Simulation summary

- the reaction cyclo[CH(SiCl)CHCHCHCH]* → cyclo[CH(Si)CHCHCHCH]* + Cl* on Si-terminated HfSi(210) (axes b < c < a): r²SCAN+rVV10//rev-vdW-DF2 (remark: not checked against measurements) reaction energy E_rxn, non-interacting separate adsorbates 0.17 eV
- single Ca atom on freestanding 1H-WSe2 monolayer with two adjacent Se vacancies in the top Se layer: RPBE on r²SCAN+rVV10 geometries (remark: not checked against measurements; assumes that the spin changes freely) energy barrier for penetration through the sheet from above, measured from the landing site 5.14 eV, penetration barrier from below, relative to the landing site 3.88 eV
- 3C-SiC (space group F-43m), interstitial N, charge +1, 2 unpaired electrons, no free-carrier scattering, 1e20 defects/cm³: PBEsol (partly with r²SCAN force constants) + T-matrix and Boltzmann transport (remark: the same calculation in r2SCAN missed its lab check on dopants that give free carriers; the defect's scattering is probably a little low; leaves out scattering by the defect's spin or reorientation; may not be converged in the phonon mesh; from a small supercell, whose images affect the defect strongly) lattice thermal conductivity at 300 K with defect scattering from force-constant changes only (defect mass neglected) 237 W/m·K
- Si0.5Ge0.5(100)-(2×1) surface, each dimer atom capped by one Cl, etch step (*Ge)2(*GeCl)SiCl + Cl(g) → (*Ge)(*GeCl)SiCl2 + *Ge• (Cl• breaking the Si-Ge back bond, from the Si side), initial first coordination shell of one Si: Cl at 2.04 Å and Ge at 2.38, 2.39, 2.46 Å, in-plane cell area 1.22 nm²: RPBE//r²SCAN+rVV10 (remark: not checked against measurements; a structure isn't fully relaxed; its electronic state is in doubt; one random arrangement of the alloy; without the halogen atom's spin-orbit coupling) energy change from the separated reactants to the product -1.13 eV
- rutile-structured TiO2 with Ti-site co-substitution of 1 Sc and 1 V per 16-f.u. supercell, lowest-energy configuration in the search, zero-stress geometry, symmetry Cm: DFT (PBEsol) (remark: not checked against measurements) lowest optical phonon frequency at q = 0 (48-atom cell, no non-analytic correction) 53 cm^-1, highest Γ-point optical phonon frequency (48-atom cell, without LO-TO splitting) 817 cm^-1
- decomposition of surface-bound MoO2I2 to surface-bound MoO2I and I on Mo(321) with 10.8 coadsorbed O atoms per nm², slab cell with a surface area of 1.11 nm²: r²SCAN+rVV10//rev-vdW-DF2 (remark: the same calculation in rev-vdW-DF2 missed its lab check on clean surfaces' barriers; the layer rearranges into a higher form than its reference, and a lower one may exist; it may split as it lands) activation barrier relative to the adsorbed reactant 0.49 eV
- Ti–N bond cleavage in TiF3-NH2 (a cluster model of an oxidized titanium nitride surface) by H3PO4 in aqueous solution, 3 additional explicit water molecules, 1 M etchant, alternative to the lowest pathway found, incoming group binds to the metal first: PBE0-D3(BJ)/SMD//B3LYP-D4 (remark: this method missed its lab check; the metal has fewer neighbors than in many solids, so may react far more easily than its film; the metal may hold too few waters; ωB97M-V's barriers on metals are below measured ones) Gibbs free energy of activation ΔG‡ at 25 °C for the greatest climb from the reactants or any previously reached minimum 46.0 kJ/mol
- TiN(111)/t-HfO2(100)/TiN(111) capacitor (P42/nmc film, N-terminated electrodes) under short-circuit boundary conditions, 8 cation planes thick, clamped to the polar phase's lattice, pseudocubic indices, fourfold axis in the plane along the polar phase's long axis, rock-salt TiN strained to fit the film, abrupt single-domain model, at the narrower of its two interfaces: r²SCAN+rVV10 (remark: not checked against measurements; an electrode reconstructed; the film reconstructed here) area-normalised count of contacts from film oxygen to electrode titanium 3.8 per nm², min. contact length (film O to electrode Ti) 1.91 Å, mean interfacial bond length between film O and electrode Ti 1.92 Å, area-normalised count of contacts from film hafnium to electrode nitrogen 3.8 per nm², min. contact length (film Hf to electrode N) 2.03 Å, mean interfacial bond length between film Hf and electrode N 2.16 Å
- hexagonal HfB2 (hafnium diboride) (space group No. 191), F trapped at a vacancy of Hf, F coordinated by 6 B and 2 Hf, vacancy formation energy included, F referenced to F2 gas and removed Hf to elemental Hf: PBEsol on rescaled r²SCAN geometries (remark: not checked against measurements) energy of solution ΔE_sol (ZPE not included) 5.17 eV, solution energy E_sol with r²SCAN ZPE 5.19 eV
- Cu(111) surface, no adsorbates or surface termination groups, reaction C5H5* + H* → CpH (ligand's removal by adsorbed hydrogen; following CpH → C5H5* + H*), in-plane supercell area 0.88 nm²: transition-state theory on rev-vdW-DF2//r²SCAN+rVV10 (remark: not checked against measurements) log10(k/s⁻¹) at 100 °C -0.8, log10(k/s⁻¹) at 200 °C 2.1, log10(k/s⁻¹) at 300 °C 4.0, log10(k/s⁻¹) at 400 °C 5.3
- MFM capacitor at 0 V (ferroelectric: tetragonal P4mm BaTiO3 (001), both electrodes: Pt (001)), t_FE = 17 cation layers, BaO-terminated, film strain ε_xx = ε_yy = -3%, FCC Pt strained to the FE lattice, sharp interfaces, single domain: PBEsol with a finer k-mesh on r²SCAN+rVV10 geometries (remark: the same calculation in r2SCAN+rVV10 missed its lab check; includes any change in the interface's bonding) change in electron barrier height on polarisation reversal (pointing away from the electrode minus towards it) -0.33 eV
- alpha-aluminium oxide (space group No. 167), complex formed by a silicon substitutional on aluminum and a germanium substitutional on aluminum, charge +1, spin 1/2, about C1 symmetry, nucleus: Si with 6 O at 1.73 to 1.88 Å, part of the defect, 3.69 Å from the atom with the most spin: HSE06 hybrid DFT (remark: this charge is never the stable one; the isotropic part lacks core polarization) Si-29 contact hyperfine constant -15.1 MHz, A_dip(²⁹Si) (A∥ = A_iso + 2A_dip) -0.77 MHz